First-principles data

Crystal	Symmetry	System	Theory	Remark	Result
WSi2 (tungsten silicide)	I4/mmm	carbon on the silicon sublattice at the (110) stacking fault, with a shift of 1/4[1-11]	r²SCAN	not checked against measurements; a lower structure may be missing	E_seg at the site nearest the fault plane, negative for binding -0.016 eV; minimum segregation energy among sites near the fault, negative if attractive -0.104 eV
surface reaction Al(CH3)2Cl2* + Ti(CH3)Cl2* → Ti(CH3)2Cl2* + Al(CH3)Cl2* on the Al-terminated γ-TiAl(110) surface	-	-	harmonic transition-state theory on r2SCAN+rVV10//rev-vdW-DF2	the same calculation in rev-vdW-DF2 missed its lab check on barriers; only an estimate, as no saddle converged; the slab's lower magnetic state isn't used	log10 of the reverse rate constant in s⁻¹ at 300 °C, per site at unit coverages -0.1
Ni3SrGe2	P63/mmc	(10-10) top surface, current in that plane and perpendicular to [-12-10], single crystal with fully diffuse surfaces	r2SCAN + a Boltzmann size-effect model	not checked against measurements; its bulk resistivity comes from a calculation that missed its lab check	ρ(295 K) of a square wire, w = h = 5 nm 627 uOhm cm; ρ(295 K) of a square wire, w = h = 10 nm 406 uOhm cm; ρ(295 K) of a square wire, w = h = 20 nm 294 uOhm cm
diamond (carbon)	-	interstitial Al atom (Al_i), charge -1	PBEsol	from a small supercell, whose images affect the defect strongly	Al–C distance (4th nearest C atom) 1.88 angstrom; k_stretch(Al–C) for the 4th nearest C 14.3 eV/Å²; Al–C distance (5th nearest C atom) 1.90 angstrom; k_stretch(Al–C) for the 5th nearest C 13.8 eV/Å²
tetragonal (P42/nmc) phase of HfO2 doped with Al on 12.5% of cation sites, with 3.12% of the O sites vacant for charge compensation	-	clamped to the polar phase's (111) plane at -2% biaxial strain, in its own lowest orientation, one quasi-random Hf28Al4O62 cell	r2SCAN+rVV10	not checked against measurements; the tetragonal cell is distorted, and is tetragonal only on average	smallest pseudocubic lattice constant 5.009 angstrom; intermediate edge length of the pseudocubic cell 5.050 angstrom; longest pseudocubic lattice parameter 5.133 angstrom
gas-phase dissociative electron attachment e⁻ + LaCl2(NEtMe) → LaCl(NEtMe)⁻ + Cl	-	-	ωB97M-V//ωB97X-D3(BJ)	not checked against measurements	0 K thermochemical threshold energy 4.60 eV
ZnInGaO4 (IGZO)	R3m	substitutional Sb impurity at the Zn site (Sb_Zn), ordered model, charge +3, no free-carrier scattering, 1e20 defects/cm³, 300 K, relaxation-time approximation	r2SCAN + T-matrix and Boltzmann transport	this method missed its lab check on dopants that give free carriers; the defect's scattering is probably a little low; the real, disordered material conducts heat much less well	phonon frequency f_50 at 50% of the accumulated κ_ph 1.3 THz; phonon MFP at 50% thermal conductivity accumulation 280 nm
elementary step Nb(CH3)2* + * → Nb(CH2)(CH3)* + H* on NbSi2(10-12) with Si termination	-	-	harmonic transition-state theory on r2SCAN+rVV10//rev-vdW-DF2	the same calculation in rev-vdW-DF2 missed its lab check on barriers; a bond is so stretched that an adsorbate may be little more than its pieces	log10 of the rate constant of the forward reaction in s⁻¹ at 200 °C 4.1; log10 of the rate constant of the forward reaction in s⁻¹ at 300 °C 5.6; log10 of the rate constant of the forward reaction in s⁻¹ at 400 °C 6.7